Crystal	Symmetry	System	Theory	Remark	Result
MoF adsorbed on the Mo(110) surface precovered with 10.7 × 10^14 C atoms/cm²	-	surface cell area 1.12 nm²	rev-vdW-DF2	the surface itself rearranges; the layer rearranges into a lower form than its reference; the layer has a lower arrangement that the search missed; may include a further rebuilding of the surface	shortest bond from adsorbate Mo to surface Mo 2.70 Å; Mo-F bond length within the adsorbate 1.88 Å
bare anatase TiO2(101)	-	ordered monolayer of the thiol C10H5F17S (R-SH → RS* + H*, R = 1H,1H,2H,2H-perfluorodecyl, H* on a surface anion), 2.07 molecules per nm², 2 per cell	rev-vdW-DF2	this kind of calculation missed its lab check; such changes were mostly too negative; protons moved, so the layer isn't quite the equation's product	change in work function on coating (the step in the vacuum level, with no band bending) -0.26 eV
Hf5Ir3	P6_3/mcm, hexagonal	r²SCAN geometry	r²SCAN + Boltzmann transport with a constant mean free path	this method missed its lab check; so anisotropic that a polycrystal's value can lie far from the mean	ordinary weak-field Hall coefficient at 295 K (negative if electron-like) (field along a) -1.50 ×10⁻¹⁰ m³/C; ordinary weak-field Hall coefficient at 295 K (negative if electron-like) (field along c) -14.0 ×10⁻¹⁰ m³/C; ordinary weak-field Hall coefficient at 295 K (negative if electron-like) (averaged over directions) -5.68 ×10⁻¹⁰ m³/C
oxidative addition reaction Ru(CO)3 + SiH2Cl2 → Ru(SiH2Cl)Cl(CO)3 in the gas phase	-	-	PW6B95-D3(BJ)//ωB97X-D3(BJ)	the same calculation in ωB97M-V missed its lab check on transition metals' reaction enthalpies	reaction enthalpy at 298 K -166.1 kJ/mol
Si0.5Ge0.5(100)-(2×1):H (1 H per dimer atom)	-	reaction Ge-H* + SiH4 → Ge-SiH3* + H2, 1.22 nm² supercell	r²SCAN+rVV10	one random arrangement of the alloy	H-H distance at the transition state (a bond that the reaction forms) 0.80 Å; Si-Ge distance at the transition state (a bond that the reaction forms) 3.75 Å; Ge-H distance at the transition state (a bond that the reaction breaks) 2.36 Å; Si-H distance at the transition state (a bond that the reaction breaks) 2.02 Å; lower bound on the transition state's imaginary frequency 330 cm-1; zero-point correction to the transition-state energy (relative to the separated reactants) 0.02 eV
copper at the Σ3 (111) coherent twin boundary with a [1-10] tilt axis in fcc iridium	-	substitutional at Ir site, 3.12 solute atoms/nm²	DFT (r2SCAN)	-	shortest Cu-Ir distance 2.71 Å; Bader charge of the Cu solute 0.38 e; expansion normal to the boundary, relative to the clean one -0.04 Å
third transition state in the aqueous cleavage of the Si-F bond of Si(OSiH3)2(OH)-F (a cluster model of fluorinated SiO2) by water (helped by HF)	-	3 further explicit waters, etchant at 1 mol/L, associative path; at this point: Si-F breaks and H transfer	B3LYP-D4/C-PCM	-	Si-F distance (bond to the leaving group) 2.130 Å; magnitude of the imaginary frequency 133 cm-1
moly disilicide	I4/mmm, tetragonal	C11b, tension ∥ [100] plus a constant hydrostatic stress σ_h = 2 GPa (tensile), other σ_ij relaxed, σ and ε referenced to the state under σ_h alone	DFT (r2SCAN)	-	transverse strain (along [010], at 1% tensile strain) -0.2 %; transverse strain (along [010], at 2.5% tensile strain) -0.5 %; transverse strain (along [010], at 5% tensile strain) -1.1 %; transverse strain (along [010], at 7.5% tensile strain) -1.5 %; transverse strain (along [010], at 10% tensile strain) -2.0 %; transverse strain (along [010], at 12.5% tensile strain) -2.4 %
free pair of neutral strontium and antimony atoms	-	pair energy minus the sum of the isolated-atom energies, lowest state found	scalar-relativistic PBE0	not checked against measurements	interaction energy (0.3 Å apart) 11326.8 eV; interaction energy (0.35 Å apart) 7771.8 eV; interaction energy (0.4 Å apart) 5378.7 eV; interaction energy (0.45 Å apart) 3818.0 eV; interaction energy (0.5 Å apart) 2807.2 eV; interaction energy (0.6 Å apart) 1628.4 eV
monoclinic HfO2	P21/c	interstitial Co, charge +2, spin 1/2, about Ci symmetry, nucleus: Hf with 7 O at 2.05 to 2.23 Å and 1 Co at 2.53 Å, 2.53 Å from the atom with the most spin, mean of 2 alike	PBEsol on HSE06 geometries	hardly checked against measurements for such a metal; the isotropic part lacks core polarization	isotropic ¹⁷⁷Hf hyperfine coupling a -1.57 MHz; axial ¹⁷⁷Hf hyperfine coupling b (A∥ = a + 2b) 0.32 MHz
the transition state of the gas-phase silylation ZrCl4 + SiH4 → Zr(SiH3)Cl3 + HCl	-	singlet path	ωB97X-D3(BJ)	-	magnitude of the imaginary frequency 393 cm-1; total Hirshfeld charge on the first reactant's atoms 0.00 e
hydroxylated ZrO2 (monoclinic) (-111), 4.5 bridging OH/nm^2	-	reaction O-H* + ZrCp(NMe2)3 → O-Zr(NMe2)3* + CpH (first ligand exchange), 1.33 nm² surface cell	ωB97M-V//r²SCAN+rVV10	not checked against measurements; a more strongly bound state lies off this path	adsorption energy before reaction (negative if bound) -1.57 eV
beta-trisilicon tetranitride	-	Ti(Si) defect, overall spin moment 0 μB when the defect charge is 0, 1 μB when it is -1	DD-r²SCAN	such values missed their lab check	relaxation energy (charge 0, from the geometry of charge -1) 0.82 eV; Huang Rhys factor (charge 0, from the geometry of charge -1) 10; effective phonon energy (charge 0, along the 0/-1 configuration coordinate) 72 meV; relaxation energy (charge -1, from the geometry of charge 0) 0.81 eV; Huang Rhys factor (charge -1, from the geometry of charge 0) 10; effective phonon energy (charge -1, along the 0/-1 configuration coordinate) 69 meV
interstitial H in amorphous In-Zn oxide (In:Zn = 5:1)	-	174-atom sample no. 5	r²SCAN + transition-state theory	a learned potential made the glass; the activation energy is too high, to judge by measurements	log10 of the defect's diffusivity in cm²/s (charge +1, at 100 °C) -18.6; log10 of the defect's diffusivity in cm²/s (charge +1, at 200 °C) -14.8; log10 of the defect's diffusivity in cm²/s (charge +1, at 300 °C) -12.3; log10 of the defect's diffusivity in cm²/s (charge +1, at 400 °C) -10.5
a 2-atom Mo cluster on Si(100)-(2×1), with one OH and one H on each dimer, and every OH on the same side of the row	-	lowest form found, including any reaction with the surface	rev-vdW-DF2	the same calculation in r2SCAN+rVV10 missed its lab check; an atom lies within the surface; includes the cost of raising sunken adatoms to the surface; it reacts with the surface, and a lower structure may well be missing	binding energy per atom against isolated adatoms (positive if bound) 0.60 eV
WCl2Br2⁻ + Cl dissociation channel of electron attachment to an isolated WCl3Br2 molecule	-	-	r²SCAN-D4//ωB97X-D3(BJ)	not checked against measurements	thermochemical threshold energy at 0 K 0.83 eV
the reaction Al(hfac)I* → AlI* + hfac* on Al-terminated θ-CuAl2(001)	-	hfac: hexafluoroacetylacetonate	r²SCAN+rVV10//rev-vdW-DF2	the same calculation in rev-vdW-DF2 missed its lab check; the saddle has no imaginary mode on a rigid slab	activation barrier from the adsorbed reactant 0.77 eV
single Mo adatom on the Co_0.75Au_0.25 top layer of Co(0001)	-	-	transition-state theory on r²SCAN+rVV10 with RPBE's prefactor	not checked against measurements; functionals disagree on its spin; the added element's arrangement is assumed; the prefactor is assumed, and may be tenfold off	rate per path of exchange with a surface atom (25 °C) 4.2e-09 s⁻¹; rate per path of exchange with a surface atom (100 °C) 7.3e-05 s⁻¹; rate per path of exchange with a surface atom (250 °C) 5.0 s⁻¹; rate per path of exchange with a surface atom (400 °C) 2400 s⁻¹
free pair of neutral krypton and niobium atoms	-	lowest-lying state found, unrestricted orbitals	scalar-relativistic r²SCAN	-	expectation value of S² (1.3 Å apart) 0.75; expectation value of S² (1.4 Å apart) 3.76; expectation value of S² (1.5 Å apart) 3.77; expectation value of S² (1.6 Å apart) 8.76; expectation value of S² (1.8 Å apart) 8.76; expectation value of S² (2 Å apart) 8.76
clean (0001) facet of Ru	-	reaction HfCl4 → HfCl4* (between the inhibitors) at a full inhibitor layer of ethanol (bound by EtOH → C2H5O* + ½ H2; 5.7 per nm²), 1.57 nm² supercell	r²SCAN+rVV10	not checked against measurements; the inhibitors move aside, over an unknown barrier; the top may be a constrained point on the way into the layer	transition-state energy (relative to the separated reactants) -0.17 eV; activation barrier (from the adsorbed state) 0.05 eV
gas-phase reaction Al(N(CH3)2)2(MeCp) → AlH(N(CH3)2)(MeCp) + CH3NCH2	-	-	r²SCAN+rVV10//PBE0-D3(BJ)	the same calculation in ωB97M-V missed its lab check on main-group barriers	activation enthalpy at 298 K (one step) 162.1 kJ/mol
a 4-layer stack of WSe2 in AbA BcB CbC BaB stacking	-	sites lettered from the bottom, anions in capitals	rev-vdW-DF2	not checked against measurements	mean electrostatic potential at layer 2's atoms minus layer 1's (from the bottom) -42.0 mV; mean electrostatic potential at layer 3's atoms minus layer 2's (from the bottom) -1.6 mV; mean electrostatic potential at layer 4's atoms minus layer 3's (from the bottom) -61.2 mV
unsupported single-layer h-BN containing one B monovacancy (V_B) with a single P atom on it	-	-	rev-vdW-DF2 on r²SCAN+rVV10 geometries	barely checked against measurements	binding energy (at its deepest site, against the free atom, positive if bound) 10.77 eV; energy relative to an adatom on the pristine sheet (at its deepest site) -10.61 eV
the gas-phase reaction ZnCl(OEt) → Zn(OEt) + Cl	-	-	CCSD(T)//PBE0-D3(BJ)	-	bond dissociation enthalpy at 298 K 439.8 kJ/mol
gaseous GeCl4(NH3)	-	name: amminetetrachlorogermanium	ωB97X-D3(BJ)	-	zero-point energy 1.238 eV
*SiFI3 → *SiFI2 + *I on t-WSi2(112) (tetragonal phase, Si-terminated)	-	-	RPBE//rev-vdW-DF2	not checked against measurements; the surface itself rearranges	reaction energy (each species adsorbed separately) -1.56 eV
clean TiN (100) facet	-	bis(cyclopentadienyl)dihydridomolybdenum adsorbed, 1.16 nm² supercell	transition-state theory on rev-vdW-DF2//r²SCAN+rVV10	not checked against measurements; crowded by its periodic images; the adsorbed molecule has a nearly broken bond	Arrhenius activation energy of molecular desorption (250 °C) 1.79 eV; log10 of the rate constant of molecular desorption in s⁻¹ (150 °C) -3.4; log10 of the rate constant of molecular desorption in s⁻¹ (250 °C) 0.7; log10 of the rate constant of molecular desorption in s⁻¹ (350 °C) 3.5; log10 of the rate constant of molecular desorption in s⁻¹ (450 °C) 5.4
H at an interstitial site in amorphous In-Ga-Zn oxide (In:Ga:Zn = 5:1:3 at. ratio)	-	Fermi energy at E_C, chemical potential set by ½H2	HSE06 (relaxed in HSE06)	a learned potential made the glass; the activation energy is too high, to judge by measurements	standard deviation over samples of the lowest formation energy plus long-range migration barrier (charge +1) 0.04 eV
gaseous HfCl2(OiPr)	-	name: dichloro(isopropoxo)hafnium	ωB97M-V without VV10//ωB97X-D3(BJ)	not checked against measurements	mean static electronic polarizability 17.3 Å³
the gas-phase dissociation ZnH(SiMe3) → Zn(SiMe3) + H	-	-	CCSD(T)//ωB97X-D3(BJ)	not checked against measurements	bond dissociation energy at 0 K 3.21 eV
glassy InGaZnO4	-	O atom (bonded to 1 Ga and 2 Zn; 3.22 Å from the defect) at interstitial H (charge +1; as a hydroxyl; nearest metals Zn at 2.4 Å, Ga at 2.5 Å, In at 2.8 Å, In at 2.9 Å and Zn at 2.9 Å)	LAK on r²SCAN geometries	such values missed their lab check; a learned potential made the glass; includes a lasting rearrangement of the glass	quadrupole coupling C_Q of ¹⁷O 5.99 MHz
β-ZrF4(100) with one added ZrF4 unit	-	reaction Zr(NMe2)* + 3 F* → ZrF3(NMe2)(g) at the added Zr atom (originally bonded to 6 F), 1.54 nm² cell	rev-vdW-DF2//r²SCAN+rVV10	not checked against measurements	desorption energy of the etch product 1.69 eV